Simulation summary

θ-Al2O3 (C2/m), vacancy of Al, charge +1, spin 1, on the Al site with 4 O at a mean 1.77 Å, about C1 symmetry, nucleus: O with 4 Al at 1.81 to 2.03 Å, 2.65 Å from the atom with the most spin
functional: PBEsol on HSE06 geometries
remark: the state is in doubt
isotropic hyperfine interaction with the oxygen-17 nucleus: -2.32 MHz
¹⁷O anisotropic HFCC A_aniso (A∥ = A_iso + 2A_aniso): -3.45 MHz
¹⁷O CQ: -1.03 MHz
spin density integrated over the atom's Voronoi cell: 0.040 electrons

oxidation of the Si–C bond in Si(OH)₃-CH₃ (a cluster model of a low-k organosilicate dielectric) by aqueous H₂O₂, 3 extra explicit H2O, [etchant] = 1 M, multistep oxidation pathway
functional: ωB97M-V/C-PCM//B3LYP-D4
remark: this method missed its lab check; the change with temperature is unreliable; probably too high, as this functional overestimates saddles with a long O-O bond
log10 k (Eyring, per bond, k in s⁻¹, 80 °C, 1 M etchant): -14.7

model 4 of the SiO₂/Si(001) interface, Si dangling bond (backed by three Si, a centre of the Pb family) near the interface, in the silicon, 1.3 Å away from interface 1
functional: HSE
remark: one site in one model; one charge is only metastable; this method failed its lab check
vertical (Franck–Condon) transition level from charge state +1 to 0, above EV of Si: 0.07 eV
E(q = 0, geometry of q = +1) − E(q = 0, relaxed geometry): 0.23 eV
ΔQ = (Σ mi ΔR_i²)^½ between charge states +1 and 0: 2.1 amu^½ Å

Ta (tantalum) (Im3̄m, cubic), random distribution of Al on the Ta sublattice, 12.0 defects per 100 lattice sites
functional: GGA-PBEsol
shortest Al–Al distance: 2.73 Å
shortest Al–Ta distance: 2.71 Å
shortest Ta–Ta distance: 2.72 Å

a-Si₃N₄ slab terminated by NH₂ (4.3 nm⁻²) and NH (4.3 nm⁻²), reaction Mo(CO)6 → Mo(CO)5* + CO at a full inhibitor layer of pivalic acid (bound by tBuCOOH + NH2* → C5H9O2* + NH3; 3.4 per nm²), 1.16 nm² surface unit cell, gas-phase pressure of 10 Pa
functional: transition-state theory on ωB97M-V//r2SCAN+rVV10
remark: not checked against measurements; from a constrained structure, not a true saddle; its edge-sharing tetrahedra may be unusually reactive; one patch of a glass that a learned potential made; the final products' energy is unknown; the slab has a lower form; with estimated vibrations
log10 of the site-normalized net reaction rate in s⁻¹ at 150 °C, with competing channels neglected: -67.8
log10 of the site-normalized net reaction rate in s⁻¹ at 250 °C, with competing channels neglected: -54.9
log10 of the site-normalized net reaction rate in s⁻¹ at 350 °C, with competing channels neglected: -46.1

electron-impact fragmentation of RhCl(CO) gas into the anion RhCl⁻ and the cation CO⁺
functional: ωB97M-V//ωB97X-D3(BJ)
remark: not checked against measurements; a ground state's spin is unsure; spin-contaminated
thermodynamic threshold (T = 0 K): 14.40 eV

BAs (boron arsenide) (F4̄3m, cubic), Frank partial bounding an intrinsic stacking fault, Burgers vector 1/3⟨111⟩, line along ⟨110⟩, fault plane (111), core structure: 5/7 ring, with every atom fourfold, dipole array with cores 14 Å apart
functional: r²SCAN
remark: not checked against measurements
(ΔV/V_bulk)_min of the atomic Voronoi cells at the As core: -11.3 %
upper limit of the per-atom Voronoi volume change with respect to the perfect crystal, As core: 17.3 %

wurtzite AlN with Zn on 25% of the cation sites and Ti on 25% of the cation sites, stress-free, one quasi-random Al24Zn12Ti12N48 cell
functional: HSE
remark: the same calculation in r2SCAN+rVV10 missed its lab check
electromechanical coupling coefficient k_t²: 7.0 %

rutile cell of 8 TiO₂ formula units with 2 Ti replaced with Al and 1 O atom removed, RuO₂-clamped (110) epitaxial film, most stable arrangement identified, space group Cm, ideal rutile axis convention with a ≤ b
functional: DFT-LDA
remark: not checked against measurements
length of lattice vector a: 4.430 Å
cell parameter along the b axis: 4.430 Å
unit-cell edge length c: 3.078 Å
cell volume divided by the number of formula units: 30.19 Å3
largest absolute difference between a cell angle and 90°: 1.7 °

h-boron nitride, H-H pair (Hᵢ–Hᵢ), at the measured lattice, charge 0, nearly C2h symmetry
functional: r²SCAN
d(H–H) at the defect: 0.733 Å
net spin magnetic moment: 0 μ_B

isolated Ru adatom on Ru(0001) with in-surface Al at a concentration of 1/4 ML
functional: GGA-PBEsol
remark: not checked against measurements; functionals disagree on its spin; the added element's arrangement is assumed
surface migration energy by the hopping mechanism, easiest direction: 0.775 eV

the reaction Mo((CH3)3CN)(N(CH3)2)* → Mo(N(CH3)2)* + (CH3)3CN* on Mo(110)
functional: rev-vdW-DF2
remark: this method puts whole depositions too far uphill
energy of reaction with all species adsorbed separately: -0.09 eV

reduced-density amorphous InGaZnO₄ (ρ = 5.53 g cm⁻³), O atom (bonded to 2 In, 1 Ga and 1 Zn; 2.84 Å from the defect) at an O vacancy (charge 0; the missing O was bonded to 2 In and 1 Ga; nearest metals Ga at 1.2 Å, In at 1.8 Å, In at 2.6 Å, Ga at 3.3 Å and Zn at 3.6 Å)
functional: LAK on r2SCAN geometries
remark: such values missed their lab check; a learned potential made the glass
NQCC C_Q for ¹⁷O: 3.38 MHz

entrance-channel complex for Mo(CO)₅(g) + SiH₃OH(g) → MoH(OSiH₃)(CO)₅(g), singlet; second reactant: a molecular model of a lone silanol, in its smallest model; surface modeled: silica
functional: PBE0-D3(BJ)//ωB97X-D3(BJ)
remark: not checked against measurements
enthalpy relative to the separated reactants at 298 K: -76.5 kJ/mol

amorphous mixed oxide of indium, gallium and zinc in the atomic proportions 1:1:2, O atom (bonded to 1 Ga and 2 Zn; 3.25 Å from the defect) at an O vacancy holding two H (charge +2; as one H on metal and a hydroxyl; the missing O was bonded to 2 In and 2 Zn; nearest metals Zn at 1.8 Å, In at 2.1 Å, In at 2.4 Å, Zn at 3.0 Å and Ga at 3.4 Å)
functional: r²SCAN
remark: such values missed their lab check; a learned potential made the glass
NQCC C_Q for ¹⁷O: 3.36 MHz
EFG tensor asymmetry: 0.63

Si(100)-(2×1), with one NH2 and one H on each dimer, and every NH2 on the same side of the row, band of the wag of NH2 bonded to Si (mixed with the Si-N stretch of NH2 bonded to Si; 4 modes per cell), 1.2 nm² cell
functional: rev-vdW-DF2
remark: not checked against measurements
per-cell infrared absorption intensity for light polarized normal to the surface: 200 km/mol

OH-terminated amorphous Ta₂O₅ (4.7 OH nm⁻²), bis(ethylcyclopentadienyl)ruthenium adsorbed on a full inhibitor layer of trimethoxy(propyl)silane (bound by Si(nPr)(OMe)3 + H* → SiC5H13O2* + CH4O; 1.6 per nm²), surface cell area 1.27 nm²
functional: transition-state theory on r2SCAN+rVV10
remark: not checked against measurements; one patch of a glass that a learned potential made; the slab has a lower form; with estimated vibrations
Arrhenius activation energy of molecular desorption at 250 °C: 0.81 eV
log10(A_des / s⁻¹) for molecular desorption at 250 °C: 18.2
lg(k_des/s⁻¹), molecular desorption, T = 150 °C: 8.5
lg(k_des/s⁻¹), molecular desorption, T = 250 °C: 10.4
lg(k_des/s⁻¹), molecular desorption, T = 350 °C: 11.7

Ni₂Si (dinickel silicide) (Pnma, orthorhombic), substitutional Cu on the Ni site, Ni site, Wyckoff 4c, nearest neighbor Si, dNN = 2.29 Å
functional: LAK + defect scattering theory
remark: not checked against measurements
orientationally averaged specific residual resistivity (dilute limit): 3.64 μΩ cm per at.%

amorphous indium zinc oxide with an atomic In:Zn ratio of 1:2, O atom (bonded to 1 In and 3 Zn; 3.74 Å from the defect) at interstitial H (charge -1; as a hydroxyl; nearest metals Zn at 2.5 Å, Zn at 2.5 Å, In at 2.5 Å, Zn at 2.6 Å and Zn at 2.8 Å)
functional: r²SCAN
remark: not checked against measurements; a learned potential made the glass; metals trap two of the electrons, and in HSE06 such forms are almost never as stable as charge +1; without the cell's charged background, about 0.2 eV higher per unit of positive charge; with the core hole its sign may differ
initial-state O 1s core-level binding energy shift relative to the O average in the defect-free film: 0.12 eV
initial-state contribution to the O 1s binding energy shift, referenced to the same atom with no defect present: -0.03 eV

the gas-phase reaction MoEt4 → MoHEt3 + C2H4
functional: ωB97M-V//PBE0-D3(BJ)
remark: not checked against measurements
reaction enthalpy at 298 K: 121.0 kJ/mol
Gibbs energy change on reaction at 298 K and 1 bar: 72 kJ/mol
Gibbs energy change on reaction at 500 K and 1 bar: 36 kJ/mol
Gibbs energy change on reaction at 700 K and 1 bar: 1 kJ/mol

sixfold-coordinated site on ScF₃(100), reaction ScCl2* + F* → Sc vacancy + ScFCl2(g) at a top Sc atom (originally bonded to 6 F), 1.62 nm² supercell
functional: RPBE//r2SCAN+rVV10
remark: not checked against measurements; includes a rearrangement of the surface; the vacancy's form may be peculiar to r2SCAN+rVV10
ΔE_des of the etch product: 3.57 eV

perovskite-phase SrHfO₃ with 2 gallium substituted for hafnium and 1 oxygen vacancy for every 8 formula units, lowest arrangement found, stress-free, space group Amm2, pseudocubic axes a ≤ b ≤ c
functional: r2SCAN+rVV10
remark: not checked against measurements
length of lattice vector a: 4.025 Å
cell parameter along the b axis: 4.025 Å
unit-cell edge length c: 4.036 Å
cell volume divided by the number of formula units: 65.40 Å3
mean metal–anion–metal bridging angle between octahedra: 160.5 °
largest absolute difference between a cell angle and 90°: 0.1 °

amorphous mixed oxide of indium, gallium and zinc in the atomic proportions 1:3:6, Zn atom (bonded to 4 O at 1.94 to 2.09 Å), non-defective cell, melt-quench realization 4
functional: r2SCAN with semicore states
remark: such values missed their lab check; a learned potential made the glass
electric quadrupole interaction constant C_Q(⁶⁷Zn): 17.0 MHz

Mo/Si-terminated A15 Mo3Si(100) roughened by a half-monolayer strip of its own atoms between two straight steps, steps about 14.7 Å apart, 143 Å² surface cell
functional: LAK + Boltzmann transport
remark: the same calculation in r2SCAN missed its lab check on pure metals
surface diffuseness 1 − p (0 = fully specular): 0.515
⟨Δρ·d⟩ per surface, average over current directions, thick film: 10.38 μΩ cm nm
thickness times the resistivity added by one surface of a thick film, for [010] current running along the steps: 4.04 μΩ cm nm
product of film thickness and extra resistivity from each surface of a thick film, in the [001] direction across the step edges: 16.76 μΩ cm nm